Compound, Symmetry, Case, Theory, Remark, Result
the aqueous equilibrium [Cr(H2O)6]³⁺ + NO3⁻ ⇌ [Cr(NO3)(H2O)5]²⁺ + H2O, -, "ligand, in any protonation state: nitrate", r2SCAN-D4/SMD//B3LYP-D4 with 12 explicit outer waters, the same calculation in ωB97M-V/SMD missed its lab check; the method's mean absolute error on like measurements is 1.9 log units, log10 of the stability constant at 25 °C -2.0
a-InGaZnO4 at a low density of 5.53 g/cm³, -, "O atom (neighbours Ga at 1.83 Å (which has 4 O), In at 2.19 Å (6 O), In at 2.21 Å (6 O)), defect-free, quenched sample 3, rearranged to a lower-energy structure, broadened by 1 eV, energy axis aligned to the experimental ZnO peak", r2SCAN with a full core hole, such values missed their lab check; a learned potential made the glass, oxygen K-edge photoabsorption onset (defined by σ reaching 0.25 Mb) 531.45 eV; center of mass of the O K-edge XAS spectrum between 528 and 548 eV 538.22 eV; position of the 1st of 2 absorption peaks at the O K edge 533.5 eV; O K-edge photoabsorption peak location (no. 2 of 2) 538.8 eV
gas-phase reaction Hf(NMe2)(OMe)3 → Hf(OMe)3 + NMe2, -, -, a collision-limit estimate on CCSD(T)//PBE0-D3(BJ), not checked against measurements, common logarithm of an upper bound on the high-pressure-limit rate constant in s⁻¹ at 200 °C -21.3; common logarithm of an upper bound on the high-pressure-limit rate constant in s⁻¹ at 300 °C -14.0; common logarithm of an upper bound on the high-pressure-limit rate constant in s⁻¹ at 400 °C -8.8
Re, P63/mmc, intrinsic I_2 fault on the (0001) plane, LDA on r2SCAN geometries, not checked against measurements, fault energy per unit area 233 mJ/m²
unsupported (101) nanosheet comprising 7 cationic layers of orthorhombic Pca21-Hf0.5Zr0.5O2, -, "c-axis polarization, alternating hafnium and zirconium planes, uncovered surfaces", r2SCAN+rVV10, the same calculation in HSE06 missed its lab check; the k-mesh can miss a band edge, ionisation energy from the bulk band edge (polarisation's positive face) 5.67 eV; E_vac − E_VBM(bulk) at the negative polar surface 7.58 eV
an adlayer of atomic F on Si-terminated ZrSi2(021) (axes c < a < b), -, 0.92 nm² cell, r2SCAN+rVV10//rev-vdW-DF2, not checked against measurements; the surface itself rearranges, "average formation energy per adsorbed species at 6.6 per square nanometre, relative to F2 in the gas phase -4.35 eV; average formation energy per adsorbed species at 10.9 per square nanometre, relative to F2 in the gas phase -4.30 eV; average formation energy per adsorbed species at 13.1 per square nanometre, relative to F2 in the gas phase -4.27 eV"
bare W(110), -, "reaction Hf(NMe2)4 → C8H23HfN4* + H* (by C-H scission; Hf(NMe2)4 = tetrakis(dimethylamido)hafnium) at a full inhibitor layer of 1,2,4-triazole (bound by triazole → C2H3N3*; 2.7 per nm²), less one molecule per cell,, 1.48 nm² cell, gas at 10 Pa", transition-state theory on optB88-vdW//r2SCAN+rVV10, not checked against measurements; with estimated vibrations, "activation energy for reaction out of the adsorbed state from the Arrhenius equation at 250 °C 0.93 eV; log k (base 10, k in s⁻¹) for the surface reaction from the adsorbed state at 250 °C 4.2; base-10 logarithm of the reverse rate coefficient in s⁻¹ at 250 °C 0.4; base-10 logarithm of the reactive sticking coefficient, 250 °C -1.4"
isolated Cu⁰–La⁰ atom pair, -, "projectile: Cu, target: La at rest, energy: lab frame, scattering: classical, potential: repulsive part, state: lowest found", scalar-relativistic r2SCAN, not checked against measurements, S_n at 146 eV 267 eV Å²; S_n at 437 eV 519 eV Å²; S_n at 1457 eV 995 eV Å²; S_n at 4372 eV 1590 eV Å²
gas-phase reaction HfCl3(OEt) → HfCl3(OH) + C2H4, -, -, ωB97M-V//PBE0-D3(BJ), not checked against measurements, ΔH_298K for the reaction 69.2 kJ/mol; ΔG_rxn at 298 K and 1 bar 23 kJ/mol; ΔG_rxn at 500 K and 1 bar -12 kJ/mol; ΔG_rxn at 700 K and 1 bar -48 kJ/mol
elementary step *Ti(NH)Cl3 → *Ti(HCl)NCl2 on the N/Ti-terminated (100) surface of TiN, -, -, harmonic transition-state theory on r2SCAN+rVV10//rev-vdW-DF2, the same calculation in rev-vdW-DF2 missed its lab check on barriers; a bond is so stretched that an adsorbate may be little more than its pieces, "log10 k_b(300 °C) in s⁻¹, backward reaction 11.5"
gas-phase reaction SiCl(CH3)3 + CH3OH → SiCl(CH3)2(OCH3) + CH4, -, -, transition-state theory with Eckart tunneling on ωB97M-V//ωB97X-D3(BJ), this method missed its lab check on rates, "log10 P_rxn (per collision, T = 100 °C, high-pressure limit) -26.8; log10 P_rxn (per collision, T = 200 °C, high-pressure limit) -22.3; log10 P_rxn (per collision, T = 300 °C, high-pressure limit) -19.4; log10 P_rxn (per collision, T = 400 °C, high-pressure limit) -17.3"
solution-phase exchange [TeO(HO2)(OH)4]⁻ + H2O2 ⇄ [TeO(HO2)2(OH)3]⁻ + H2O (solvent: water), -, "ligand, in any protonation state: peroxide", PBE0-D3(BJ)/SMD//B3LYP-D4 with 12 explicit outer waters, "not checked against measurements, and ωB97M-V/SMD's mean absolute error on binding constants is 1.8 log units", log10 equilibrium constant (25 °C) 1.9
gas-phase reaction GeMe3F → GeMe3 + F, -, -, ωB97M(2)//PBE0-D3(BJ), -, bond dissociation enthalpy at 298 K 562.6 kJ/mol
Al(C2H5)2Cl(ads) → Al(C2H5)2(ads) + Cl(ads) on Al-terminated Al3Ti(110), -, -, rev-vdW-DF2, this method puts whole depositions too far uphill, ΔE_r (each adsorbed species calculated separately) 0.02 eV
one Fe atom on free-standing monolayer InSe with one Se vacancy in the upper face, -, where it lands from below, r2SCAN+rVV10, this method missed its lab check, Δz from the sheet mid-plane (positive upward) -2.89 Å
non-crystalline Ga-Zn oxide of metal composition Ga:Zn = 1:5, -, "O atom (bonded to 3 Zn at 1.84 to 1.93 Å), defect-free, melt-quenched sample 2", r2SCAN with semicore states, such values missed their lab check; a learned potential made the glass, ¹⁷O NMR quadrupolar coupling parameter C_Q 4.45 MHz
Mg dopant at the fcc-Cu Σ17[001](410) STGB, -, "replacing copper 1.5 Å from the grain-boundary plane, one solute atom for every 0.79 nm²", r²SCAN, this method missed its lab check, segregation energy from substitutional solution in bulk copper (negative when the solute is bound) -0.12 eV
GaAs, F-43m, "copper interstitial at the As-core 90-degree Shockley partial, Burgers vector 1/6⟨112⟩, line along ⟨110⟩, glide plane (111), core structure: glide set, with the double-period reconstruction, one defect per 16.0 Å of line", r²SCAN, -, "d_min(Cu–X) in bulk, X = any neighboring atom, charge state +1 2.49 Å; net charge on the copper atom from Löwdin population analysis, for the bulk defect with total charge +1 0.84 e"
amorphous oxide with a metal composition of In:Ga:Zn = 2:2:1, -, "O atom (bonded to 1 In and 2 Ga; 3.11 Å from the defect) at interstitial H (charge -1; as H on metal; nearest metals In at 1.8 Å, In at 1.9 Å, Ga at 2.7 Å, Ga at 3.2 Å and In at 3.4 Å)", HSE06 on r2SCAN geometries, such values missed their lab check; a learned potential made the glass; usually not the lowest form at this charge, ¹⁷O NMR quadrupolar coupling parameter C_Q 6.10 MHz
N2 surface species on a NiSi2(111) slab with silicon termination, -, -, r2SCAN+rVV10//rev-vdW-DF2, the same calculation in rev-vdW-DF2 missed its lab check on binding energies, harmonic Gibbs free energy of adsorption at 10 Pa and 200 °C 0.77 eV; harmonic Gibbs free energy of adsorption at 10 Pa and 300 °C 0.94 eV; harmonic Gibbs free energy of adsorption at 10 Pa and 400 °C 1.11 eV
gas-phase formation of H⁻ and NHF from the loosely held adduct NH2F⁻, -, -, ωB97M-V//ωB97X-D3(BJ), not checked against measurements, ΔE_diss(0 K) 4.25 eV
amorphous oxide with a metal composition of In:Ga:Zn = 5:1:3, -, "O atom (bonded to 3 In and 1 Zn; 3.36 Å from the defect) at interstitial H (charge -1; as H on metal; nearest metals In at 1.8 Å, In at 2.3 Å, In at 2.4 Å, Zn at 2.7 Å and In at 3.4 Å)", r²SCAN, such values missed their lab check; a learned potential made the glass; usually not the lowest form at this charge; includes a lasting rearrangement of the glass, ¹⁷O NMR quadrupolar coupling parameter C_Q 2.61 MHz; η_Q 0.40
clean C54-TiSi2(001), -, "HfCl4 adsorbed on a full inhibitor layer of ethanol (bound by EtOH → C2H5O* + H*; 5.1 per nm²), less one molecule per cell,, lateral cell area: 1.57 nm²", rev-vdW-DF2//r2SCAN+rVV10, not checked against measurements; the slab has a lower form, "adsorption energy of the intact molecule, negative when bound -0.50 eV"
amorphous Si3N4 surface terminated with 4.3 NH2 and 4.3 NH per nm², -, "etch step (*N)2(*NH)Si(NH2) + HF(g) + HF(g) → (*N)(*NH)SiF(NH2) + *NH + HF(g) (HF breaking the Si-N back bond (to *N), with a second HF as the proton's relay), initial d(Si-N) = 1.71, 1.71, 1.81, 1.85 Å at the reacting Si, 1.81 Å bond broken, cell area 1.16 nm²", RPBE//r2SCAN+rVV10, "not checked against measurements; one patch of a glass that a learned potential made; one site of one small amorphous model; the surface is metastable, as it has a lower form", ΔE on going from isolated reactants to isolated products at the preferred site among those tested -1.76 eV